First-principles data

DFT (r2SCAN) gives monoclinic La5Pt2O12 (space group No. 12) a size of the spin moment per platinum atom with spin-orbit interaction included of 0.14 Bohr magnetons and a total spin magnetic moment with spin-orbit coupling of 0.80 μB per formula unit.

DFT (r2SCAN) predicts that triclinic U2NpPuS4 (space group No. 2) has a size of the spin moment per uranium atom with spin-orbit interaction included of 2.19 Bohr magnetons, a size of the spin moment per neptunium atom with spin-orbit interaction included of 3.49 Bohr magnetons and a size of the spin moment per plutonium atom with spin-orbit interaction included of 4.67 Bohr magnetons.

r2SCAN+U predicts that Rb2NpPuO6 (space group Fm-3m) has a size of the spin moment per neptunium atom with spin-orbit interaction included of 1.03 Bohr magnetons and a size of the spin moment per plutonium atom with spin-orbit interaction included of 3.34 Bohr magnetons.

DFT (r2SCAN) gives monoclinic Li3HfV2S6 (space group No. 12) a size of the spin moment per vanadium atom with spin-orbit interaction included of 2.00 Bohr magnetons.

DFT (r2SCAN) predicts that tetragonal CrMn2Pt (space group No. 123) has a size of the spin moment per chromium atom with spin-orbit interaction included of 3.36 Bohr magnetons, a size of the spin moment per manganese atom with spin-orbit interaction included of 3.73 Bohr magnetons, a size of the spin moment per platinum atom with spin-orbit interaction included of 0.16 Bohr magnetons and a total spin magnetic moment with spin-orbit coupling of 3.99 μB per formula unit.

DFT (r2SCAN) gives ZrNiIrIn (space group F-43m) a size of the spin moment per nickel atom with spin-orbit interaction included of 0.67 Bohr magnetons.

r2SCAN+U+rVV10 predicts that monoclinic LiTl2MnBr6 (space group No. 14) has a size of the spin moment per manganese atom with spin-orbit interaction included of 4.09 Bohr magnetons and a total spin magnetic moment with spin-orbit coupling of 4.02 μB per formula unit.

DFT (r2SCAN) gives tetragonal RbK2PtO4 (space group No. 119) a size of the spin moment per platinum atom with spin-orbit interaction included of 0.81 Bohr magnetons and a size of the spin moment per oxygen atom with spin-orbit interaction included of 0.38 Bohr magnetons.